Computed values

With optB88-vdW//rev-vdW-DF2, we obtain for the reaction of adsorbed hfac with adsorbed CH3CH2OH to give adsorbed Hhfac and adsorbed CH3CH2O on Cu(111) (Hhfac: hexafluoroacetylacetone (enol), hfac: hexafluoroacetylacetonate) (remark: not checked against measurements) a reaction energy (each species adsorbed separately) of 0.02 eV.

Calculations on a Cl atom (bonded to 3 Ru of the surface) of adsorbed atomic Cl on Ru(0001), with a full layer of H in fcc hollows (coverage 0.99 per nm²) with r2SCAN ΔSCF on r2SCAN+rVV10 geometries (remark: not checked against measurements) yield a core-level Cl 2p3/2 binding-energy shift (relative to Cl bonded to H in gaseous HCl, after adding the adsorbate-free surface's work function) of -4.00 eV, an initial-state part of the Cl 2p3/2 shift (relative to Cl bonded to H in gaseous HCl, after adding the adsorbate-free surface's work function) of 0.63 eV and a final-state (screening) part of the Cl 2p3/2 shift (relative to Cl bonded to H in gaseous HCl, after adding the adsorbate-free surface's work function) of -4.63 eV.

Calculations on wz-GaN:Ca,Ta with 33.3% Ca and 16.7% Ta as percentages of all cation sites (zero stress, single Ga24Ca16Ta8N48 SQS, monodomain state) with DFT (LDA) (remark: the same calculation in r2SCAN+rVV10 missed its lab check; uncertain, as one strain is very soft; functionals disagree widely) yield a piezoelectric constant d33 of 29.1 pm/V.

Calculations on the reaction Al(N(CH3)2)2I* → Al(N(CH3)2)I* + N(CH3)2* on Al-terminated θ-CuAl2(001) with harmonic transition-state theory on optB88-vdW//rev-vdW-DF2 (remark: the same calculation in rev-vdW-DF2 missed its lab check on barriers) yield a log10 of the forward rate constant in s⁻¹ (200 °C) of 4.4, a log10 of the forward rate constant in s⁻¹ (300 °C) of 6.1, a log10 of the forward rate constant in s⁻¹ (400 °C) of 7.2, a log10 of the backward rate constant in s⁻¹ (300 °C, per site at unit coverages) of 6.4 and a log10 of the reaction probability per collision from the gas (300 °C) of 0.0.

With ωB97M-V//r2SCAN+rVV10, we obtain for the reaction NH3(g) → NH2* + H* (dissociative adsorption; NH2 goes to the Ga atom and H to the N atom) at two bonded surface atoms (bare Ga and bare N) on In0.25Ga0.75N(10-10) surface without adsorbates (surface cell area 1.39 nm²) (remark: not checked against measurements; one random arrangement of the alloy) an adsorption energy before reaction (negative if bound) of -1.58 eV and a reaction energy (from the separated reactants to the product) of -2.06 eV.

With ωB97M-V/SMD//B3LYP-D4 with no outer waters, we obtain for [Ru(C2H4NO2)(OH)(H2O)3]+ (solvent: water) (octahedral, doublet, ligand bound by 1 amine N and 1 carboxyl O; ligand, in any protonation state: glycinate) a HOMO energy of -9.193 eV, a LUMO energy (may be a diffuse state) of -0.400 eV, a continuum solvation energy of -438.5 kJ/mol and a dipole moment (about the center of mass) of 18.75 D.

With DFT-r2SCAN, we obtain for an ordinary bond between two As atoms in the near-interface region of Al2O3 on (001)-oriented, As-terminated In0.5Ga0.5As (1.2 Å into the In0.5Ga0.5As from interface 2, the lower As-terminated (001) face of In0.5Ga0.5As against Al2O3, at a site bonded to 1 Al + 1 As + 1 Ga + 1 In) (remark: one site in one model; shallow levels aren't counted; a lower state of another sort isn't counted) a stable charge across the gap of In0.5Ga0.5As of 0.00 e.

Calculations on an O atom (bonded to 2 In and 2 Zn at 1.96 to 2.18 Å) in non-crystalline In–Ga–Zn oxide with [In]:[Ga]:[Zn] = 2:1:3 (quenched structure 2, no defects) with HSE06 on r2SCAN geometries (remark: such values missed their lab check; a learned potential made the glass) yield a quadrupole coupling C_Q of ¹⁷O of -3.43 MHz.

Calculations on a free-standing (011) slab of polar orthorhombic (Pca21) HfO2 with 12 cation layers (polar axis along c, 3 H2O adsorbed on each surface and 1 H⁺ transferred from the positive to the negative surface per 37 Å² cell) with one-shot HSE06 on r2SCAN+rVV10 orbitals and geometries (remark: this method missed its lab check; some molecules are loosely bound and turn easily; sensitive to the arrangement of H; the k-mesh can miss a band edge) yield an ionisation energy (from the bulk band edge, polarization's positive face) of 7.37 eV and an ionisation energy (from the bulk band edge, polarization's negative face) of 7.29 eV.

Calculations on the homogeneous gas reaction in which Rh(CH2CHCH2)3 and AlH3 swap ligands to yield RhH(CH2CHCH2)2 and AlH2(CH2CHCH2) with r2SCAN-D4 on a saddle from the learned potential OrbMol-v2 (remark: not checked against measurements; DFT didn't confirm this saddle) yield a transition-state electronic energy relative to the separated reactants (singlet path, step 2 of 2) of -47.6 kJ/mol.

With r2SCAN+SOC, we obtain for CrB-type HfAl (Cmcm, no. 63) (remark: not checked against measurements) an electron-phonon coupling constant λ of 0.434, a transport electron-phonon coupling constant λ_tr (along a) of 0.569, a transport electron-phonon coupling constant λ_tr (along b) of 0.460, a transport electron-phonon coupling constant λ_tr (along c) of 0.453 and a logarithmic average phonon energy ω_log of 13.5 meV.

With r2SCAN ΔSCF, we obtain for an O atom (of a hydroxyl; neighbours Ga at 1.86 Å (which has 4 O), Zn at 1.95 Å (2 O); H at 0.993 Å; 0.99 Å from the defect) at interstitial H (charge -1; as a hydroxyl; nearest metals Ga at 2.4 Å, Zn at 2.5 Å, Ga at 2.5 Å, Zn at 2.7 Å and Zn at 2.8 Å) in amorphous phase of InGaZnO4 (3 K/ps quench) (remark: a learned potential made the glass; it may ionize in a larger cell; metals trap two of the electrons, and in HSE06 such forms are almost never as stable as charge +1; includes a lasting rearrangement of the glass; without the cell's charged background, about 0.2 eV higher per unit of positive charge) a core-level O 1s binding-energy shift (relative to its element's mean in the defect-free film) of 0.61 eV.

With rev-vdW-DF2, we obtain for CH2CO surface species on a CoSi2(111) slab with silicon termination (remark: this method missed its lab check on binding energies) a harmonic free energy of adsorption at 10 Pa (200 °C) of -0.31 eV, a harmonic free energy of adsorption at 10 Pa (300 °C) of -0.03 eV and a harmonic free energy of adsorption at 10 Pa (400 °C) of 0.25 eV.

Calculations on the gas-phase reaction BiCl → Bi + Cl with a collision-limit estimate on ωB97M-V//PBE0-D3(BJ) (remark: not checked against measurements; spin-orbit coupling is treated only roughly) yield a log10 of an upper bound on the high-pressure rate constant in s⁻¹ (200 °C) of -18.1, a log10 of an upper bound on the high-pressure rate constant in s⁻¹ (300 °C) of -12.3 and a log10 of an upper bound on the high-pressure rate constant in s⁻¹ (400 °C) of -8.3.

With a collision-limit estimate on ωB97M(2)//PBE0-D3(BJ), we obtain for the gas-phase reaction SnH2(NMe2)2 → SnH2(NMe2) + NMe2 (remark: not checked against measurements) a log10 of an upper bound on the high-pressure rate constant in s⁻¹ (200 °C) of -7.8, a log10 of an upper bound on the high-pressure rate constant in s⁻¹ (300 °C) of -2.9 and a log10 of an upper bound on the high-pressure rate constant in s⁻¹ (400 °C) of 0.5.

Calculations on an O atom (bonded to 3 In; 3.98 Å from the defect) at an O vacancy holding one H (charge +1; as H on metal; the missing O was bonded to 3 In; nearest metals In at 2.1 Å, In at 2.2 Å, In at 2.4 Å, In at 3.1 Å and In at 3.2 Å) in amorphous In-Ga-Zn oxide (In:Ga:Zn = 4:2:3) with DFT-r2SCAN (remark: not checked against measurements; a learned potential made the glass; without the cell's charged background, about 0.2 eV higher per unit of positive charge; with the core hole its sign may differ) yield an initial-state O 1s binding-energy shift (relative to its element's mean in the defect-free film) of -0.35 eV and an initial-state O 1s binding-energy shift (relative to the same atom without the defect) of 0.04 eV.